Calculated properties

With r2SCAN meta-GGA, we obtain for an orthorhombic Sr₂Rh₅B₄(001) slab (No. 69) (half a plane of Rh termination above Sr) a work function Φ of 3.15 eV.